{"compound": "B2CTe", "space_group": "I-42d", "method": "HSEsol", "calculated band gap [eV]": 0.9}